crystal & space group & method & result \\
\hline
CaLaHg6 & P-6m2 & r2SCAN meta-GGA & signed spin polarisation of the current (majority +, minority −) 0.00 %; smallest principal plasma frequency 4.39 eV; largest plasma energy ħω_p along any direction 4.52 eV; ρλ product 14.9 10⁻¹⁶ Ω m²; minimum ρλ over the transport axes 14.5 10⁻¹⁶ Ω m²; resistivity × electron MFP, worst axis 15.1 10⁻¹⁶ Ω m² \\
Pd4Sn & I4/m & r2SCAN meta-GGA & signed spin polarisation of the current (majority +, minority −) 0.00 %; smallest principal plasma frequency 5.82 eV; largest plasma energy ħω_p along any direction 6.03 eV; ρλ product 10.1 10⁻¹⁶ Ω m²; minimum ρλ over the transport axes 10.0 10⁻¹⁶ Ω m²; resistivity × electron MFP, worst axis 10.2 10⁻¹⁶ Ω m² \\
cubic NbTi3C4 & Pm-3m & r2SCAN meta-GGA & signed spin polarisation of the current (majority +, minority −) 0.00 %; smallest principal plasma frequency 5.03 eV; largest plasma energy ħω_p along any direction 5.03 eV; ρλ product 13.2 10⁻¹⁶ Ω m²; minimum ρλ over the transport axes 13.2 10⁻¹⁶ Ω m²; resistivity × electron MFP, worst axis 13.2 10⁻¹⁶ Ω m² \\
LaCoSi2 & Cmcm & r2SCAN meta-GGA & signed spin polarisation of the current (majority +, minority −) 0.00 %; smallest principal plasma frequency 2.23 eV; largest plasma energy ħω_p along any direction 5.10 eV; ρλ product 14.2 10⁻¹⁶ Ω m²; minimum ρλ over the transport axes 9.4 10⁻¹⁶ Ω m²; resistivity × electron MFP, worst axis 44.6 10⁻¹⁶ Ω m² \\
trigonal Hf3C2N & P-3m1 & r2SCAN meta-GGA & signed spin polarisation of the current (majority +, minority −) 0.00 %; smallest principal plasma frequency 4.29 eV; largest plasma energy ħω_p along any direction 6.01 eV; ρλ product 16.2 10⁻¹⁶ Ω m²; minimum ρλ over the transport axes 13.5 10⁻¹⁶ Ω m²; resistivity × electron MFP, worst axis 26.5 10⁻¹⁶ Ω m² \\
triclinic OsCa4N4 & P-1 & r2SCAN meta-GGA & signed spin polarisation of the current (majority +, minority −) 0.00 %; smallest principal plasma frequency 0.27 eV; largest plasma energy ħω_p along any direction 0.45 eV; ρλ product 421.9 10⁻¹⁶ Ω m²; minimum ρλ over the transport axes 302.1 10⁻¹⁶ Ω m²; resistivity × electron MFP, worst axis 657.5 10⁻¹⁶ Ω m² \\
rhombohedral Al3YGe3 & R-3 & r2SCAN meta-GGA & signed spin polarisation of the current (majority +, minority −) 0.00 %; smallest principal plasma frequency 1.40 eV; largest plasma energy ħω_p along any direction 1.72 eV; ρλ product 86.8 10⁻¹⁶ Ω m²; minimum ρλ over the transport axes 76.2 10⁻¹⁶ Ω m²; resistivity × electron MFP, worst axis 120.1 10⁻¹⁶ Ω m² \\
cubic MgSc3N & Pm-3m & r2SCAN meta-GGA & signed spin polarisation of the current (majority +, minority −) 0.00 %; smallest principal plasma frequency 1.24 eV; largest plasma energy ħω_p along any direction 1.24 eV; ρλ product 43.8 10⁻¹⁶ Ω m²; minimum ρλ over the transport axes 43.8 10⁻¹⁶ Ω m²; resistivity × electron MFP, worst axis 43.8 10⁻¹⁶ Ω m² \\
CaNbO3 & Pnma & r2SCAN meta-GGA & signed spin polarisation of the current (majority +, minority −) 0.00 %; smallest principal plasma frequency 3.88 eV; largest plasma energy ħω_p along any direction 4.23 eV; ρλ product 14.9 10⁻¹⁶ Ω m²; minimum ρλ over the transport axes 13.6 10⁻¹⁶ Ω m²; resistivity × electron MFP, worst axis 15.7 10⁻¹⁶ Ω m² \\
cubic NiNb3 & Pm-3n & r2SCAN meta-GGA & signed spin polarisation of the current (majority +, minority −) 0.00 %; smallest principal plasma frequency 3.19 eV; largest plasma energy ħω_p along any direction 3.19 eV; ρλ product 14.6 10⁻¹⁶ Ω m²; minimum ρλ over the transport axes 14.6 10⁻¹⁶ Ω m²; resistivity × electron MFP, worst axis 14.6 10⁻¹⁶ Ω m² \\
rhombohedral strontium subnitride & R-3m & r²SCAN+rVV10 & signed spin polarisation of the current (majority +, minority −) 0.00 %; root mean square Fermi velocity 5.14 10⁵ m/s; smallest principal plasma frequency 1.00 eV; ρλ product 36.8 10⁻¹⁶ Ω m²; minimum ρλ over the transport axes 25.8 10⁻¹⁶ Ω m²; resistivity × electron MFP, worst axis 253.7 10⁻¹⁶ Ω m² \\
HfZrN & Cmmm & r2SCAN meta-GGA & signed spin polarisation of the current (majority +, minority −) 0.00 %; smallest principal plasma frequency 3.02 eV; largest plasma energy ħω_p along any direction 5.34 eV; ρλ product 15.2 10⁻¹⁶ Ω m²; minimum ρλ over the transport axes 8.6 10⁻¹⁶ Ω m²; resistivity × electron MFP, worst axis 27.0 10⁻¹⁶ Ω m² \\
Mo5B3 & I4/mcm & r2SCAN meta-GGA & signed spin polarisation of the current (majority +, minority −) 0.00 %; smallest principal plasma frequency 5.37 eV; largest plasma energy ħω_p along any direction 5.96 eV; ρλ product 9.0 10⁻¹⁶ Ω m²; minimum ρλ over the transport axes 8.2 10⁻¹⁶ Ω m²; resistivity × electron MFP, worst axis 9.4 10⁻¹⁶ Ω m² \\
orthorhombic Nb2ZrH6 & Immm & r2SCAN meta-GGA & signed spin polarisation of the current (majority +, minority −) 0.00 %; smallest principal plasma frequency 3.81 eV; largest plasma energy ħω_p along any direction 4.24 eV; ρλ product 13.9 10⁻¹⁶ Ω m²; minimum ρλ over the transport axes 12.8 10⁻¹⁶ Ω m²; resistivity × electron MFP, worst axis 16.1 10⁻¹⁶ Ω m² \\
hexagonal HfSc2N & P6_3/mmc & r2SCAN meta-GGA & signed spin polarisation of the current (majority +, minority −) 0.00 %; smallest principal plasma frequency 1.75 eV; largest plasma energy ħω_p along any direction 2.33 eV; ρλ product 22.3 10⁻¹⁶ Ω m²; minimum ρλ over the transport axes 20.2 10⁻¹⁶ Ω m²; resistivity × electron MFP, worst axis 28.0 10⁻¹⁶ Ω m² \\
Ti4CN3 & R-3m & r2SCAN meta-GGA & signed spin polarisation of the current (majority +, minority −) 0.00 %; smallest principal plasma frequency 5.52 eV; largest plasma energy ħω_p along any direction 6.44 eV; ρλ product 8.5 10⁻¹⁶ Ω m²; minimum ρλ over the transport axes 7.9 10⁻¹⁶ Ω m²; resistivity × electron MFP, worst axis 10.2 10⁻¹⁶ Ω m² \\
orthorhombic SnInSc & Cmcm & r²SCAN+rVV10 & signed spin polarisation of the current (majority +, minority −) 0.00 %; root mean square Fermi velocity 5.97 10⁵ m/s; smallest principal plasma frequency 4.02 eV; ρλ product 15.0 10⁻¹⁶ Ω m²; minimum ρλ over the transport axes 10.4 10⁻¹⁶ Ω m²; resistivity × electron MFP, worst axis 19.2 10⁻¹⁶ Ω m² \\
orthorhombic Ta4BTe8 & Pbam & r²SCAN+rVV10 & signed spin polarisation of the current (majority +, minority −) 0.00 %; root mean square Fermi velocity 3.65 10⁵ m/s; smallest principal plasma frequency 0.78 eV; ρλ product 61.2 10⁻¹⁶ Ω m²; minimum ρλ over the transport axes 26.6 10⁻¹⁶ Ω m²; resistivity × electron MFP, worst axis 216.3 10⁻¹⁶ Ω m² \\
cubic AlCu & Pm-3m & r2SCAN meta-GGA & signed spin polarisation of the current (majority +, minority −) 0.00 %; smallest principal plasma frequency 7.30 eV; largest plasma energy ħω_p along any direction 7.30 eV; ρλ product 10.0 10⁻¹⁶ Ω m²; minimum ρλ over the transport axes 10.0 10⁻¹⁶ Ω m²; resistivity × electron MFP, worst axis 10.0 10⁻¹⁶ Ω m² \\
trigonal AuGeTe & P3m1 & r²SCAN+rVV10 & signed spin polarisation of the current (majority +, minority −) 0.00 %; root mean square Fermi velocity 11.72 10⁵ m/s; smallest principal plasma frequency 7.22 eV; ρλ product 10.4 10⁻¹⁶ Ω m²; minimum ρλ over the transport axes 10.0 10⁻¹⁶ Ω m²; resistivity × electron MFP, worst axis 11.0 10⁻¹⁶ Ω m² \\
tetragonal ZrMgLi & P4/nmm & r2SCAN meta-GGA & signed spin polarisation of the current (majority +, minority −) 0.00 %; smallest principal plasma frequency 2.78 eV; largest plasma energy ħω_p along any direction 4.22 eV; ρλ product 18.8 10⁻¹⁶ Ω m²; minimum ρλ over the transport axes 15.0 10⁻¹⁶ Ω m²; resistivity × electron MFP, worst axis 37.9 10⁻¹⁶ Ω m² \\
orthorhombic IST & Immm & r²SCAN+rVV10 & signed spin polarisation of the current (majority +, minority −) 0.00 %; root mean square Fermi velocity 11.66 10⁵ m/s; smallest principal plasma frequency 5.45 eV; ρλ product 17.3 10⁻¹⁶ Ω m²; minimum ρλ over the transport axes 14.8 10⁻¹⁶ Ω m²; resistivity × electron MFP, worst axis 19.7 10⁻¹⁶ Ω m² \\
Nb4Ru & C2/m & r2SCAN meta-GGA & signed spin polarisation of the current (majority +, minority −) 0.00 %; smallest principal plasma frequency 5.33 eV; largest plasma energy ħω_p along any direction 6.37 eV; ρλ product 8.7 10⁻¹⁶ Ω m²; minimum ρλ over the transport axes 7.3 10⁻¹⁶ Ω m²; resistivity × electron MFP, worst axis 10.5 10⁻¹⁶ Ω m² \\
niobium tin carbide MAX phase & P6_3/mmc & r2SCAN meta-GGA & signed spin polarisation of the current (majority +, minority −) 0.00 %; smallest principal plasma frequency 3.80 eV; largest plasma energy ħω_p along any direction 6.08 eV; ρλ product 11.7 10⁻¹⁶ Ω m²; minimum ρλ over the transport axes 9.6 10⁻¹⁶ Ω m²; resistivity × electron MFP, worst axis 21.1 10⁻¹⁶ Ω m² \\